Simulation summary

1. monoclinic In$_8$S$_3$Te$_{12}$ (C2/c): HSE calculated band gap 1.64 eV